Calculated properties

C4H4TlI3N2 in P-1, -0.75% strain applied along the [010] axis | HSE06+D3(BJ) | calculated direct gap Eg,dir 2.940 eV